Calculated properties

compound	space group	system	method	result	expt.
C15 ZrCr$_{2}$	Fd$\bar{3}$m	-	BEEF-vdW	formation energy 0.0 eV/atom	-
As1 C1 V2	P6$_{3}$/mmc	-	r2SCAN	average volume per atom 12 Å3/atom	-
hausmannite (manganese(II,III) oxide)	-	r2SCAN+U relaxed structure	G0W0 from r2SCAN+U	theoretical minimum direct energy gap 2.61 eV	-
Ba2YGaTe5	Cmc21	-	HSE06	formation energy -1.5 eV/atom	-
epsilon-iron monosilicide	-	-	PBE0	Debye characteristic temperature 665 K	Debye temperature 494 K (epsilon, from Mössbauer f-factor, 300-850 K, Mössbauer spectroscopy)
α-gallium telluride	-	-	PBE+D3	static relative permittivity 14	static permittivity 10.6 (in the basal plane)
sulvanite copper niobium selenide	P$\bar{4}$3m	-	revTPSS	formation energy -0.4 eV/atom	-
full-Heusler Ni$_{2}$HfSn	-	-	LDA	speed of sound for longitudinal waves 4.68 km s⁻¹; shear sound velocity 2.17 km s⁻¹; Debye characteristic temperature 294 K	Debye temperature 280 K (Heusler)